Computed values

When MgIrCuZn (Pmmm, No. 47) is calculated with r2SCAN meta-GGA, the principal component of the electric field gradient at the magnesium site is 1.94 ×10²¹ V/m², the ηQ(Mg) is 0.15, the Mg quadrupolar coupling constant CQ (absolute value) is 9.33 MHz, the highest Mg NQR frequency is 2.79 MHz, the principal component of the electric field gradient at the copper site is 6.20 ×10²¹ V/m² and the ηQ(Cu) is 0.02.

When NaBr·H2O (Pmma, No. 51) is calculated with r²SCAN+rVV10, the principal component of the electric field gradient at the sodium site is -1.39 ×10²¹ V/m², the ηQ(Na) is 0.08, the Na quadrupolar coupling constant CQ (absolute value) is 3.49 MHz, the highest Na NQR frequency is 1.74 MHz, the principal component of the electric field gradient at the oxygen site is -14.3 ×10²¹ V/m² and the ηQ(O) is 0.78.

When TaBS (R-3m, No. 166) is calculated with r²SCAN+rVV10, the principal component of the electric field gradient at the tantalum site is -10.4 ×10²¹ V/m², the ηQ(Ta) is 0.00, the Ta quadrupolar coupling constant CQ (absolute value) is 795 MHz, the highest Ta NQR frequency is 170 MHz, the principal component of the electric field gradient at the boron site is -0.38 ×10²¹ V/m² and the ηQ(B) is 0.00.

When Au2ZrTe3 (C2/m) is calculated with r²SCAN+rVV10, the principal component of the electric field gradient at the zirconium site is -3.22 ×10²¹ V/m², the ηQ(Zr) is 0.48, the Zr quadrupolar coupling constant CQ (absolute value) is 13.7 MHz and the highest Zr NQR frequency is 3.95 MHz.

When BiTiO3Cl (C2/m, No. 12) is calculated with r²SCAN+rVV10, the principal component of the electric field gradient at the bismuth site is 27.2 ×10²¹ V/m², the ηQ(Bi) is 0.20, the Bi quadrupolar coupling constant CQ (absolute value) is 278 MHz, the highest Bi NQR frequency is 46.2 MHz, the principal component of the electric field gradient at the titanium site is -2.06 ×10²¹ V/m² and the ηQ(Ti) is 0.28.

We ran r2SCAN meta-GGA on 6H-Ba4Sb2O9 and found that its principal component of the electric field gradient at the antimony site is 9.96 ×10²¹ V/m², its ηQ(Sb) is 0.00, its Sb quadrupolar coupling constant CQ (absolute value) is 131 MHz and its highest Sb NQR frequency is 39.2 MHz.

When SrAcGaS4 (P2_1/m, No. 11) is calculated with r²SCAN+rVV10, the principal component of the electric field gradient at the strontium site is -2.99 ×10²¹ V/m², the ηQ(Sr) is 0.17, the Sr quadrupolar coupling constant CQ (absolute value) is 22.0 MHz, the highest Sr NQR frequency is 3.66 MHz, the principal component of the electric field gradient at the gallium site is -1.93 ×10²¹ V/m² and the ηQ(Ga) is 0.98.

We ran r²SCAN+rVV10 on Cs2TlYCl6 (P2_1/c, No. 14) and found that its principal component of the electric field gradient at the cesium site is 2.72 ×10²¹ V/m², its ηQ(Cs) is 0.97, its Cs quadrupolar coupling constant CQ (absolute value) is 0.225 MHz, its highest Cs NQR frequency is 0.043 MHz, its principal component of the electric field gradient at the thallium site is 2.07 ×10²¹ V/m² and its ηQ(Tl) is 0.69.

We ran r2SCAN meta-GGA on Pa2H2SeS (P-3m1, No. 164) and found that its principal component of the electric field gradient at the sulfur site is 0.23 ×10²¹ V/m², its ηQ(S) is 0.00, its S quadrupolar coupling constant CQ (absolute value) is 0.381 MHz and its highest S NQR frequency is 0.190 MHz.

We ran r2SCAN meta-GGA on Ca8PdAg2 (C2/m, No. 12) and found that its principal component of the electric field gradient at the palladium site is -1.85 ×10²¹ V/m², its ηQ(Pd) is 0.98, its Pd quadrupolar coupling constant CQ (absolute value) is 29.5 MHz, its highest Pd NQR frequency is 7.84 MHz, its principal component of the electric field gradient at the silver site is 0.62 ×10²¹ V/m² and its ηQ(Ag) is 0.81.

When ScCu2Zn2 (P2_1/m, No. 11) is calculated with r2SCAN meta-GGA, the principal component of the electric field gradient at the scandium site is 5.51 ×10²¹ V/m², the ηQ(Sc) is 0.10, the Sc quadrupolar coupling constant CQ (absolute value) is 29.3 MHz and the highest Sc NQR frequency is 6.28 MHz.

We ran r²SCAN+rVV10 on thallium bismuth telluride (TlBiTe2) (R-3m, No. 166) and found that its principal component of the electric field gradient at the thallium site is -3.87 ×10²¹ V/m², its ηQ(Tl) is 0.00, its principal component of the electric field gradient at the bismuth site is -0.99 ×10²¹ V/m², its ηQ(Bi) is 0.00, its Bi quadrupolar coupling constant CQ (absolute value) is 10.1 MHz and its highest Bi NQR frequency is 1.69 MHz.